Calculated properties

- InGeP in P3m1, trigonal, (0001) plane strained biaxially by +1.5%: DFT-PBEsol ΔE vs. the undeformed cell 4.417 meV per atom, mean biaxial stress (tension positive) 1.983 GPa
- HfPdAg in I4mm, +1% uniaxial strain along [110], other dimensions held: CHGNet 0.3.0 (machine-learned potential) ΔE vs. the undeformed cell 1.054 meV per atom, σ (uniaxial, tension positive) 1.825 GPa
- Pd₃Cu₇ in C2/m, monoclinic, +2.4% strain along [001], no Poisson relaxation: MEAM (force field) ΔE vs. the undeformed cell 4.954 meV per atom, σ (uniaxial, tension positive) 5.194 GPa
- TiTaPt₂AlCu₃ in Pmm2, orthorhombic, -3% (001) biaxial strain, out-of-plane dimension fixed: DFT (r2SCAN) (remark: doubtful) ΔE vs. the undeformed cell 35.36 meV per atom